With ωB97X-D3(BJ), we obtain for the gas-phase oxidative addition IrCp(CO) + CH3OH → IrH(CH3O)Cp(CO) a Δ_rS(298 K, 1 bar) of -184.1 J/(mol K) and a ΔZPVE from reactants to products of 1.5 kJ mol⁻¹. With r²SCAN+rVV10, we obtain for In-substituted wurtzite GaN (8.33% cation-site substitution) ((0001) film, -1% epitaxial strain, one Ga44In4N48 SQS supercell) (remark: not checked against measurements) a v_L along c at constant D of 8.03 km/s. Calculations on the surface reaction CH3CCH* + O* ⟶ CH2CCH* + OH* on the Mo(110) slab with RPBE//rev-vdW-DF2 yield a transition-state energy relative to the separately adsorbed reactants of 1.84 eV. With DFT-HSE06, we obtain for a layer stack of SiO2 on the (001) surface of germanium (int. 2) (remark: one small model of the interface; this method missed its lab check) a valence band edge of Ge relative to that of amorphous SiO2 of 3.76 eV and a height of the amorphous SiO2 conduction band edge above that of Ge of 3.04 eV. With r²SCAN+rVV10, we obtain for Ce-doped polar orthorhombic ZrO2 (Pca2₁) with Ce on 6.25% of cation sites (Zr30Ce2O64 SQS (one configuration), (111) film strained biaxially by +2%, collective polarization reversal, o-t-o path) (remark: the tetragonal structure is distorted) a volume per cation site (TS) of 35.01 Å3 and a theoretical bandgap (at the transition state) of 2.51 eV. With optB88-vdW//rev-vdW-DF2, we obtain for the reaction Mo(N(CH3)2)(NH)* → Mo(NH)* + N(CH3)2* on Mo/N-terminated β-Mo2N(001) (remark: the same calculation in rev-vdW-DF2 missed its lab check) a forward barrier E_a,fwd, referenced to the adsorbed reactant of 1.68 eV. Calculations on gaseous SnCl3(NiPr2)⁺ (doublet, cation of: trichloro(diisopropylamido)tin) with ωB97X-D3(BJ) (remark: the ion is at best metastable) yield a stockholder (Hirshfeld) charge on Sn of 0.64 e, a Hirshfeld net atomic charge on each chlorine of -0.08 e, a Hirshfeld charge on the diisopropylamido ligand of 0.59 e, an unpaired spin population on tin from Hirshfeld analysis of 0.02, a Hirshfeld spin density on each chlorine atom of 0.01 and a Hirshfeld spin population on the diisopropylamido ligand of 0.97. With rev-vdW-DF2, we obtain for AlH2Cp adsorbed on Al-terminated γ-TiAl(110) (remark: a bond is so stretched that an adsorbate may be little more than its pieces; some starts fell apart, so it may be short-lived) an Al–H bond length in the adsorbate of 1.82 Å. Calculations on CHCHCHCC on the Al-terminated (001) surface of θ-phase CuAl2 with r²SCAN+rVV10//rev-vdW-DF2 (remark: the same calculation in rev-vdW-DF2 missed its lab check) yield a formation energy relative to CH4(g) and H2(g) of 6.90 eV. With PBEsol (partly with r²SCAN force constants) + T-matrix and Boltzmann transport, we obtain for Fe on C's site in 4H-SiC (P63mc) (4H polytype, quasi-cubic (k) C site, neutral, Fe relaxed off the site, like an interstitial beside a vacancy, 1e20 defects/cm³, averaged over directions) (remark: the same calculation in r2SCAN missed its lab check; from a small supercell, whose images affect the defect strongly) a LTC at 300 K with the defect modelled solely by its mass difference ΔM of 229 W/m·K and a lattice thermal conductivity at 300 K with defect scattering from force-constant changes only of 173 W/m·K. Calculations on an O atom (bonded to 3 In; 3.78 Å from the defect) at interstitial H (charge +1; as a hydroxyl; nearest metals In at 2.6 Å, In at 2.7 Å, Zn at 2.7 Å, Zn at 2.8 Å and Zn at 3.0 Å) in amorphous In-Ga-Zn-O (In:Ga:Zn = 2:1:2) with LAK on r²SCAN geometries (remark: such values missed their lab check; a learned potential made the glass) yield a ¹⁷O NMR quadrupolar coupling parameter C_Q of 5.27 MHz. Calculations on the reaction Ge-S + HF → Ge-F + H-S of one molecule with one Ge-S bond in amorphous GeS2 network (one 2.27 Å bond taken as typical, in a 82° Ge–S–Ge linkage with 4 S on the attacked Ge and 2 Ge on the leaving-group S, on reaching the transition state) with r²SCAN+rVV10 (remark: a learned potential made the glass) yield a net charge on the attacked Ge by Bader partitioning of 1.33 e, a q_Bader(leaving S) of -0.82 e, a Bader effective charge of the F atom originating from the molecule of -0.80 e and a net Bader charge on the transferring H of 0.67 e.